Calculated properties

Pt3Co4Ti [I4/mmm, tetragonal], under an applied pressure of 9 GPa by DFT-r2SCAN (remark: doubtful: two programs disagree under PBEsol) → density of states within about 0.2 eV of the Fermi energy 0.870 states/eV per atom, maximum local spin moment 1.776 μ_B
InB4N2P3 [R3m, rhombohedral] by rev-vdW-DF2 → average volume per atom 11.3 Å³/atom